Calculated properties

DFT-PBEsol predicts that monoclinic Si2GeN4 (space group P2_1/m, monoclinic) (ε_[010] = +1%, uniaxial) has a longest Ge bond length in the first coordination shell of 1.853 Å and a mean transverse strain ε_trans of -0.198 %.